[transition-state theory on HSE06-D3(BJ)//r2SCAN+rVV10] amorphous HfO2 surface bearing 6.7 OH groups per nm², reaction O-H* + Ru(EtCp)2 → O-Ru(EtCp)* + EtCpH (Ru(EtCp)2 = bis(ethylcyclopentadienyl)ruthenium) at a full inhibitor layer of butylphosphonic acid (bound by BuPO3H2 + OH* → PC4H10O3* + H2O; 3.3 per nm²), less one molecule per cell,, 1.19 nm² cell, gas at 10 Pa (remark: not checked against measurements; an unconfirmed saddle; one patch of a glass that a learned potential made; with estimated vibrations): log₁₀ of the net reaction rate per surface site (s⁻¹) at 150 °C, side reactions ignored = -15.3, log₁₀ of the net reaction rate per surface site (s⁻¹) at 250 °C, side reactions ignored = -11.1, log₁₀ of the net reaction rate per surface site (s⁻¹) at 350 °C, side reactions ignored = -9.6
[r2SCAN ΔSCF on r2SCAN+rVV10 geometries] clean amorphous InGaZnO4, surface Ga atom (bonded to 4 O, and to F of the adsorbate; 1.7 Å below the adsorbate-free surface's top heavy atom) beside intact adsorbed XeF2, coverage 0.86 per nm² (remark: its lab check passed, but had no case like this; one small patch, and a learned potential made the glass; at best metastable, as a reacted form is lower): Ga 2p3/2 BE shift from the substrate signal = -0.03 eV, Ga 2p3/2 BE shift from the substrate line (initial-state part only) = -0.33 eV, final-state contribution to the Ga 2p3/2 core-level shift relative to the substrate peak = 0.30 eV